Calculated properties

the reaction SiH2I2* → SiHI2* + H* on Si-terminated NbSi2(10-12) precovered with 9.1 Cl per nm², 1.53 nm² cell; harmonic transition-state theory on rev-vdW-DF2 (remark: this method missed its lab check on clean surfaces' barriers; the surface itself rearranges; the layer rearranges into a lower form than its reference; it may split as it lands; the layer has a lower arrangement that the search missed; counts from the reactant's rearranged layer; the top may be too high, as its layer is in a higher form than the reactant's; the search may have missed a lower arrangement of the layer; may include a further rebuilding of the surface); log10(k$_f$/s⁻¹) at 200 °C: -5.8; log10(k$_f$/s⁻¹) at 300 °C: -2.5; log10(k$_f$/s⁻¹) at 400 °C: -0.1
α-cristobalite SiO2(101) with 4.9 single silanols per nm², band of the O-H stretch of hydrogen-bonded OH bonded to Si (the higher in wavenumber of 2 such; one mode per cell) at the reacting site after the step Hf-O-H* + InMe3 → Hf-O-InMe2* + CH4 (earlier: HfCl4 binds at O-H and loses Cl as HCl, then H2O replaces the grafted group's Cl with OH, releasing HCl (three times)), 1.6 nm² cell; r2SCAN+rVV10 (remark: not checked against measurements; the product may have lower forms); surface-normal component of the infrared intensity per cell: 180 km/mol
*Al(N(CH$_3$)$_2$)2Cl → *Al(N(CH$_3$)$_2$)2 + *Cl on RuAl(110) (Al/Ru termination); optB88-vdW//rev-vdW-DF2 (remark: the same calculation in rev-vdW-DF2 missed its lab check; the top lies below the separated reactants or products); reaction barrier measured from the adsorbed reactant: 0.45 eV; transition-state energy relative to the gas-phase reactant: -2.53 eV
MoP (P$\bar{6}$m2, #187), diffusion of interstitial F, fastest direction: [001]; PBEsol + harmonic transition-state theory on rescaled r2SCAN geometries and vibrations (remark: not checked against measurements); common logarithm of the diffusion constant in m² s⁻¹ at 100 °C: -35.4; common logarithm of the diffusion constant in m² s⁻¹ at 400 °C: -22.0; common logarithm of the diffusion constant in m² s⁻¹ at 800 °C: -15.8; activation energy for diffusion from the Arrhenius slope at 400 °C: 2.22 eV; log₁₀ of the diffusivity prefactor in m²/s at 400 °C: -5.4
hydroxylated (001) surface of monoclinic ZrO$_2$ with 7.5 bridging OH groups per nm², surface O atom (bonded to H and 2 Zr, and to Ta of the adsorbate; 0.1 Å above the adsorbate-free surface's top heavy atom) beside the adsorbed product of the step O-H* + Ta(NtBu)(NEt2)3 → O-Ta(NtBu)(NEt2)2* + HNEt2, areal coverage of 0.93 per square nanometer; r2SCAN on r2SCAN+rVV10 geometries (remark: the product may have lower forms); ground-state QTAIM charge of O: -1.34 e; final-state Bader charge of O, including the core-hole charge: -0.85 e
a-In-Ga-O (cation ratio In:Ga = 2:1), In atom (bonded to 6 O; 2.63 Å from the defect) at interstitial H (charge +1; as a hydroxyl; nearest metals In at 2.5 Å, Ga at 2.6 Å, In at 2.6 Å, Ga at 2.8 Å and In at 2.8 Å); HSE06 on r2SCAN geometries (remark: such values missed their lab check, which had only other elements; a learned potential made the glass; the sign means little, as η is near 1); ¹¹⁵In nuclear quadrupole coupling constant (C_Q): 71 MHz
gaseous CHF2OCH3, name: difluoromethyl methyl ether; binary-encounter-Bethe (BEB) theory on G0W0 levels//ωB97X-D3(BJ) (remark: not checked against measurements); ionization rate constant K$_{iz}$ for Maxwellian electrons at T$_e$ = 2 eV: 4.5e-17 m³/s; ionization rate constant K$_{iz}$ for Maxwellian electrons at T$_e$ = 3 eV: 5.9e-16 m³/s; ionization rate constant K$_{iz}$ for Maxwellian electrons at T$_e$ = 5 eV: 5.7e-15 m³/s; ionization rate constant K$_{iz}$ for Maxwellian electrons at T$_e$ = 10 eV: 4.1e-14 m³/s
Langmuir–Hinshelwood reaction between HfBr$_4$* and H* giving HfBr$_3$* and HBr* on Si-terminated HfSi(210) (axis convention b < c < a); harmonic transition-state theory on optB88-vdW//rev-vdW-DF2 (remark: the same calculation in rev-vdW-DF2 missed its lab check on barriers; the saddle is only one stage's, and another may be higher; DFT didn't follow the whole path); log10 of the forward rate constant in s⁻¹ at 200 °C, per site at unit coverages: -7.8; log10 of the forward rate constant in s⁻¹ at 300 °C, per site at unit coverages: -4.1; log10 of the forward rate constant in s⁻¹ at 400 °C, per site at unit coverages: -1.4; log10 of the site-normalized backward rate constant in s⁻¹ at unit coverages, 300 °C: 7.5
2×1 reconstruction of clean Si$_{0.25}$Ge$_{0.75}$(001), band of the bend of SiH bonded to two Ge and Si (2 modes per cell) at the reacting site after the step SiH3CH3(g) → SiH2CH3* + H* (at the two atoms of one dimer (bare Si and bare Si)), cell area 2.5 nm²; rev-vdW-DF2 (remark: not checked against measurements; the product may have lower forms); surface-normal component of the infrared intensity per cell: 0.2 km/mol
COOH(ads) on C$_6$H$_6$-precovered Mo(110) with a C$_6$H$_6$ areal density of 1.7 × 10^14 cm⁻², surface cell area 1.75 nm²; rev-vdW-DF2 (remark: this method missed its lab check on clean surfaces; the clean surface's cell may differ in width); adsorption energy relative to that on the clean surface (positive = destabilized): -0.05 eV
surface reaction SiH$_2$Cl$_2$_ad → SiH$_2$Cl_ad + Cl_ad on Si-terminated WSi$_2$(112) (tetragonal phase) in the presence of 6.4 coadsorbed Br per nm², surface cell area 1.24 nm²; optB88-vdW//rev-vdW-DF2 (remark: not checked against measurements; the surface itself rearranges; an adsorbed state may be short-lived; the layer rearranges into a higher form than its reference, and a lower one may exist; the layer has a lower arrangement that the search missed); reaction energy with each species adsorbed separately: -0.02 eV
Si$_2$CN$_4$ (Aea2, #41), Rh-on-C substitution (RhC); r2SCAN with HSE06 band edges (remark: such peaks were too low in GaN); photoluminescence peak energy for radiative recombination of a conduction-band electron with the defect in charge state 0: 1.79 eV
zinc-blende GaAs (F$\bar{4}$3m, #216), interstitial Cl atom (Cl$_\text{i}$), at the lowest point of the migration energy curve; DFT (PBEsol) (remark: the same calculation in r2SCAN missed its lab check); elastic dipole P at charge -1, Fermi level at the valence band maximum, with P$_{ij}$ = P δ$_{ij}$ (positive for expansion of the host): 10.8 eV
uncoated MgO(100) substrate, ordered monolayer of the amine C10H6F17N (R-NH2 → RNH2*, R = 1H,1H,2H,2H-perfluorodecyl); r2SCAN+rVV10 on rev-vdW-DF2 geometries (remark: this kind of calculation missed its lab check); packing density with the lowest energy per molecule among 2.84, 3.25 and 3.79: 2.84 molecules/nm²
cubic Y2O3 (Ia-3), Zr on Y's site next to interstitial O, charge +1, on the Y site with 6 O at 2.25 to 2.33 Å, atom: O with 1 O at 1.48 Å, 1 Zr at 2.14 Å and 2 Y at 2.28 to 2.45 Å, part of the defect; r2SCAN meta-GGA; O Bader charge q (ground state): -0.74 e; Δq$_{Bader}$(O) relative to the pristine bulk: 0.73 e
hafnon (HfSiO$_4$), Co-on-Hf substitution (CoHf), charge -1, spin 2, about C2v symmetry, nucleus: O with 1 Si at 1.63 Å, 1 Co at 2.07 Å and 1 Hf at 2.23 Å, 2.07 Å from the atom with the most spin, mean of 2 alike; HSE06 hybrid DFT; isotropic hyperfine parameter a for ¹⁷O: -21.2 MHz; A$_{dip}$(¹⁷O) (A∥ = A$_{iso}$ + 2A_dip): -3.33 MHz; electric quadrupole interaction constant eQV_zz/h of O-17: -3.99 MHz; asymmetry parameter η: 0.86; spin density integrated over the atom's Voronoi cell: 0.098 electrons; s-projected spin magnetization within the atom's PAW sphere: 0.011 electrons
C (Fd$\bar{3}$m, #227), brittle cleavage on a (111) plane containing an interstitial hydrogen layer, hydrogen sheet concentration 36.48/nm², equivalent to 2 in each primitive planar cell, neutral supercell, split at an interlayer distance of 1.54 Å; r2SCAN+rVV10 on r2SCAN geometries (remark: not checked against measurements; the guests by themselves already part the crystal); W$_{sep}$(with H) − W$_{sep}$(pure) per H atom for rigid cleavage: -2.03 eV; rigid-block cohesive strength estimated at the separation of maximum traction in r2SCAN: 1.32 GPa; peak traction change Δσ$_{max}$/σ$_{max}$,0 relative to the pure crystal (estimated at the r²SCAN peak opening): -98.8 %
bare Si(111), with adatoms and rest atoms (2×2), surface Si atom (bonded to 2 Si, and to O of the adsorbate; 0.3 Å above the adsorbate-free surface's top heavy atom) beside reacted MoO2Cl2 (split into ClMoO2 (on Si) and Cl (on Si)), coverage 0.65 per nm²; r2SCAN ΔSCF on r2SCAN+rVV10 geometries (remark: its lab check passed, but had no case like this; the real surface's full reconstruction is left out; other products may be lower); Si 2p3/2 BE shift from the substrate line (initial-state part only): 0.76 eV
rutile SnO$_2$, Cr-on-Sn substitution (CrSn), charge -1, spin 3/2, about D2h symmetry, nucleus: O with 3 Sn at 2.06 to 2.07 Å, 4.27 Å from the atom with the most spin, mean of 8 alike; PBEsol on HSE06 geometries (remark: not a gapped ground state in this method); isotropic hyperfine parameter a for ¹⁷O: -3.65 MHz; A$_{dip}$(¹⁷O) (A∥ = A$_{iso}$ + 2A_dip): -0.14 MHz; electric quadrupole interaction constant eQV_zz/h of O-17: 6.47 MHz; spin density integrated over the atom's Voronoi cell: 0.003 electrons
wz-AlN:Zn,Sn with 4.17% Zn and 4.17% Sn as percentages of all cation sites, σ = 0, Al$_{44}$Zn$_2$Sn$_2$N$_{48}$ SQS (one configuration), homogeneous P reversal, wurtzite → h-BN-like → inverted wurtzite; r2SCAN+rVV10 (remark: this method missed its lab check; real films switch at far lower fields); forward-switching intrinsic E$_c$, from the steepest gradient of the energy–polarization path: 31.6 MV/cm; E$_c$ (intrinsic, max. path slope, backward): 32.0 MV/cm
C-type Dy₂O₃, In incorporated on the Dy sublattice, on the 8a site with 6 O neighbours at a mean 2.28 Å, in the growth that favours it most, with chemical potentials relative to the elements of -2.99 eV for In and -7.83 eV for Dy; r2SCAN with HSE06 band edges (remark: the guest's 4f shell is frozen; not checked against measurements); defect formation energy ΔH$_D$,q (q = 0, E$_F$ = E$_V$): 0.31 eV; midgap formation energy: 0.31 eV
SiH$_3$Cl on CH$_3$CH(CH$_3$)O-covered C54 TiSi$_2$(111) (Si-terminated, initially 4.4 CH$_3$CH(CH$_3$)O/nm²), surface cell area 1.36 nm²; r2SCAN+rVV10//rev-vdW-DF2 (remark: the same calculation in rev-vdW-DF2 missed its lab check on clean surfaces; the surface itself rearranges; the layer rearranges into a lower form than its reference; an adsorbed state may be short-lived; a pose with a barely broken bond is lower; the search may have missed a lower arrangement of the layer); adsorption energy relative to that on the clean surface (positive = destabilized): 0.07 eV
Zr–O bond-breaking reaction between HF$_2$⁻ and ZrF$_3$-OSi(OH)$_3$ (zirconium silicate in the cluster approximation) under aqueous conditions, 3 additional explicit H₂O, etchant at 1 mol L⁻¹, path starting with binding of the new group at the metal center; ωB97M-V/C-PCM//B3LYP-D4 (remark: this method missed its lab check; includes the metal's uptake of water; the metal may hold too few waters; forms with a further bridge, which can be much lower, were left out); relative Gibbs energy of TS4 (Zr-O bond breaking, 25 °C, separated reactants set to zero): -133.3 kJ mol⁻¹; Gibbs energy ΔG of the post-reactive complex relative to the reactants at infinite separation (25 °C): -168.9 kJ mol⁻¹
SiGe (space group F-43m) doped with V to 1.5×10²¹ cm⁻³ (6.25% substitution of Ge), ordered-alloy model without spin-orbit coupling, periodic arrangement of neutral dopant atoms, undoped bulk r2SCAN cell dimensions; r2SCAN meta-GGA (remark: not checked against measurements); mean energy of the minority-spin V d level in the valence band (above the valence band edge): -0.40 eV; bottom of the minority-spin V d level in the valence band (above the valence band edge): -0.85 eV; top of the minority-spin V d level in the valence band (above the valence band edge): -0.07 eV; filling of the minority-spin V d level in the valence band: 87 %; share on V of the minority-spin V d level in the valence band: 28 %
amorphous multicomponent oxide with In, Ga and Zn cations in a mole ratio of 4:2:3, metal with a share of the trapped electrons at an O vacancy holding one H (charge -1; with two electrons trapped on metals); LAK ΔSCF on r2SCAN geometries (remark: not checked against measurements; a learned potential made the glass; most sites may ionize in a larger cell; some sites include a lasting rearrangement of the glass; most sites are probably less stable than at charge +1); Ga 2p XPS BE shift variability between sites where the probed atom is Ga (1 SD, n = 5): 0.18 eV; In 3d XPS BE shift variability between sites where the probed atom is In (1 SD, n = 27): 0.29 eV
A-type La$_2$O$_3$, Bi-on-La substitution (BiLa), spin-polarized, total moment 0 μB at charge state 0 and 1 μB at charge state -1, not the lowest-energy structure but a metastable one at charge state 0; r2SCAN meta-GGA (remark: one charge is never the lowest (negative U); the host also self-traps holes; such barriers missed their lab check, and real ones can be far lower); classical barrier to hole trapping by the defect in charge state -1, from configuration-coordinate curves: 1.21 eV
bulk ZnCl2 (Pna21), etch reaction ZnCl2(s) + 2 pyridine(g) → ZnCl2(py)2(g) (py = pyridine); RPBE//r2SCAN+rVV10 (remark: only r2SCAN+rVV10 has a lab check's verdict); total reaction energy per atom removed: -0.75 eV
the reaction Ru(PhEt)(chd)* + O* → Ru(chd)* + cyclo[C(CH2CH3)CH(O)CHCHCHCH]* on Ru(10-15) precovered with 5.9 O per nm², 1.69 nm² cell, PhEt: ethylbenzene, chd: 1,3-cyclohexadiene; RPBE//rev-vdW-DF2 (remark: a bond is so stretched that an adsorbate may be little more than its pieces; the layer rearranges into a higher form than its reference, and a lower one may exist; the search may have missed a lower arrangement of the layer; the barrier may be too low, as DFT didn't follow the whole path; only an estimate, as no saddle converged); reaction barrier referenced to the separately adsorbed reactants: 1.45 eV
amorphous multicomponent oxide with In, Ga and Zn cations in a mole ratio of 4:1:1, O atom (bonded to 4 In; 2.79 Å from the defect) at an O vacancy (charge 0; the missing O was bonded to 4 In; nearest metals In at 1.6 Å, In at 1.9 Å, In at 2.0 Å, In at 2.7 Å and In at 3.6 Å); r2SCAN meta-GGA (remark: such values missed their lab check; a learned potential made the glass); ¹⁷O NMR quadrupolar coupling parameter C_Q: -2.83 MHz; electric field gradient asymmetry parameter: 0.52
a-Ga-Zn-O (cation ratio Ga:Zn = 2:1), Ga atom (bonded to 6 O; to 4 O without the defect; 3.06 Å from the defect) at interstitial H (charge -1; as a hydroxyl; nearest metals Ga at 2.2 Å, Ga at 2.2 Å, Zn at 2.4 Å, Ga at 2.9 Å and Ga at 3.1 Å); HSE06 on r2SCAN geometries (remark: such values missed their lab check; a learned potential made the glass; metals trap two of the electrons); ⁷¹Ga quadrupole coupling constant (C_Q): -16.5 MHz
short-circuited RuO$_2$(100)/Hf$_{0.5}$Zr$_{0.5}$O$_2$(001)/RuO$_2$(100) capacitor with a polar Pca2_1 film and O-terminated electrodes, 8 cation planes thick, ordered alloy, rutile RuO2 strained to fit the film, abrupt single-domain model, polarization counted from cubic fluorite, with 1/2 H added for each outermost cation at its top interface, polarized toward the top interface; PBEsol with a finer k-mesh on r2SCAN+rVV10 geometries (remark: not checked against measurements; an electrode reconstructed; an energy is sensitive to spin; the reference film became distorted at an interface; includes any change in the interface's reconstruction); interface hydrogenation energy with respect to the stoichiometric interface and H$_2$ at 0 K, with no corrections applied: -0.78 eV per H added
V at the coincidence interface of Mo(110) with O-terminated α-quartz SiO2(0001), one solute atom per 1.19 nm², matched at 17:6 surface cells, rotated by 4.7°, SiO2 strained by -0.9% and -4.3%; r2SCAN meta-GGA (remark: not checked against measurements; an idealized interface, with no sites tried inside the SiO2; the partner has distorted); E$_{seg}$,min (from a bulk Mo substitutional site, negative if bound): -0.54 eV